- hydrogenated amorphous silicon carbide (SiC:H) with 42% H (modelled as Si40C44H60), reaction Si-Si + H2 → Si-H + H-Si of one molecule with one Si-Si bond, at the bond with the lowest transition state found: PBE0-D3(BJ) on r2SCAN+rVV10 geometries (remark: barely checked against measurements; the glass is a bond-switching model; probably about 0.2 eV too low, to judge by coupled cluster on molecules) energy barrier relative to the most stable pre-reaction complex at the bond 1.51 eV
- gaseous NiCp(allyl), name: (allyl)(cyclopentadienyl)nickel: r2SCAN-D4//ωB97X-D3(BJ) (remark: not checked against measurements; the double hybrid and the other functionals disagree) vertical ionization energy 6.80 eV, anion VDE 0.82 eV
- cubic RuAl (ruthenium monoaluminide) [Pm$\bar{3}$m], substrate-free layer, 0.63 nm thick, parallel to the (110) plane, 3 atomic layers, with 7.9 N atoms/nm² adsorbed in an ordered layer on the top face: RPBE on rescaled r2SCAN geometries (remark: not checked against measurements) nitrogen adsorption energy ΔE$_{ads}$ per adatom (referenced to ½ N$_2$, negative if favorable, without zero-point correction) 0.19 eV
- SiClF$_3$ adsorbed on the (10$\bar{1}$2) facet of NbSi$_2$ with Si as the terminating layer: rev-vdW-DF2 zero-point energy change on adsorption (ΔZPE) 0.02 eV, net adsorbate charge (Bader partitioning of the electron density) -0.06 e, Δφ on adsorption at 1.53 nm² per adsorbate -0.02 eV, maximum harmonic vibrational wavenumber of the adsorbate 961 cm^-1
- CH$_3$CO(a) → CH$_2$CO(a) + H(a) on the Si-terminated (111) face of CoSi$_2$: harmonic transition-state theory on optB88-vdW//rev-vdW-DF2 (remark: the same calculation in rev-vdW-DF2 missed its lab check on barriers) log10(k$_f$/s⁻¹) at 200 °C 0.5, log10(k$_f$/s⁻¹) at 300 °C 2.6, log10(k$_f$/s⁻¹) at 400 °C 4.1, lg(k$_{rev}$/s⁻¹) at 300 °C, site-normalised, unit coverages 4.2
- bare Ru(0001), C atom (in C9H9O3Ru; bonded to 2 H, C and Ru) of the adsorbed product of the step Ru(dmbd)(CO)3 → C9H9O3Ru* + H* (Ru(dmbd)(CO)3 dissociates at a C-H bond of one of the diene's methyls; dmbd = 2,3-dimethylbutadiene), coverage 0.99 per nm²: r2SCAN+rVV10 (remark: the product may have lower forms) shortest C–H bond length 1.08 Å, largest bond length d(C–H) 1.12 Å, internuclear distance of the carbon-carbon bond 1.47 Å, d_C-Ru 2.17 Å, height relative to the topmost heavy atom of the surface before adsorption 2.5 Å
- Se adatom on freestanding monolayer 1T-SnSe$_2$: HSE06 hybrid DFT (remark: one charge is never the lowest in HSE06 (negative U); such values missed their lab check) charge-state transition level (+1/+2) referenced to the VBM 0.48 eV, charge-state transition level (+1/+2) under the CBM 1.04 eV, position of the +2/+1 defect transition level relative to E$_{vac}$ -6.10 eV, charge-state transition level (0/+1) referenced to the VBM 0.39 eV, donor ionization energy (0/+1) 1.13 eV, position of the +1/0 defect transition level relative to E$_{vac}$ -6.19 eV
- amorphous InGaZnO4, Zn atom (bonded to 4 O at 1.91 to 2.02 Å), defect-free, quenched sample 3: HSE06 on r2SCAN geometries (remark: such values missed their lab check; a learned potential made the glass) ⁶⁷Zn quadrupole coupling constant (C_Q) 13.9 MHz
- the gas-phase dissociative electron attachment e⁻ + HfCl3 → HfCl2⁻ + Cl: PBE0-D3(BJ)//ωB97X-D3(BJ) (remark: not checked against measurements) thermochemical threshold at 0 K 3.96 eV
- adsorbate-free Pt (111) facet, C atom (in C8H10O2Ru; bonded to 3 H and C; one of 2 alike) of the adsorbed product of the step Ru(dmbd)(CO)3 → Ru(dmbd)(CO)2* + CO* (dmbd = 2,3-dimethylbutadiene), coverage 0.94 per nm²: r2SCAN ΔSCF on r2SCAN+rVV10 geometries (remark: its lab check passed, but had no case like this; the program warned about the relaxation's electronic state; the product may have lower forms) E$_B$(C 1s) (E$_F$ = 0, calibrated to one experimental line) 284.11 eV
- unmodified WO$_3$(001) in the monoclinic phase, ordered monolayer of the thiol C4H10S (R-SH → RS* + H*, R = butyl, H* on a surface anion), 1.84 molecules per nm², 1 per cell: optB88-vdW on rev-vdW-DF2 geometries (remark: this kind of calculation missed its lab check; such changes were mostly too negative; protons moved, so the layer isn't quite the equation's product) ΔWF upon coating (vacuum-level offset, band bending not included) -1.34 eV
- HI on Ir(111): detailed balance with unit sticking on optB88-vdW//rev-vdW-DF2 (remark: the same calculation in rev-vdW-DF2 missed its lab check on binding energies; some starts fell apart, so it may be short-lived) log10 of the desorption rate constant in s⁻¹ at 200 °C 7.6, log10 of the desorption rate constant in s⁻¹ at 300 °C 8.8, log10 of the desorption rate constant in s⁻¹ at 400 °C 9.5
- reaction SiCH3* + H* → CH4* + Si* on Si-terminated C49-TiSi2(021) (axes a < c < b): optB88-vdW//rev-vdW-DF2 (remark: the same calculation in rev-vdW-DF2 missed its lab check) ΔE‡ from the separately adsorbed reactants 2.17 eV
- the intermediate in the aqueous cleavage of the B-O bond of B(OH)F-OSi(OH)3 (a cluster model of borosilicate glass) by OH⁻, 3 further explicit waters, etchant at 1 mol/L, associative path; at this point: adduct: ωB97M-V/SMD//B3LYP-D4 WBI of the B–O bond to the leaving group 0.78, IAO-derived charge of the boron center 0.94 e, net atomic charge of the leaving O from IAO population analysis -0.93 e
- 4H-SiC(000$\bar{1}$) that is otherwise covered with H, reaction C2H4(g) → C2H4* (addition to dangling bonds; one C atom bonds to each site) at two neighbouring top atoms (bare C and bare C), 0.98 nm² cell: ωB97M-V//r2SCAN+rVV10 (remark: not checked against measurements) E$_{rxn}$ (product vs. separated reactants) -4.05 eV
- reaction HfF$_3$(g) + e⁻ → HfF$_2$⁺(g) + F⁻(g) + e⁻: ωB97M-V//ωB97X-D3(BJ) (remark: not checked against measurements) thermochemical threshold at 0 K 11.02 eV